DFT results

compound & symmetry & theory & nearest-neighbour Te–O distance [Å] & nearest-neighbour Ho–O distance [Å] \\
\hline
triclinic Ho$_{2}$Te$_{5}$O$_{13}$ & #2 & r²SCAN+rVV10 & 1.86 & 2.19 \\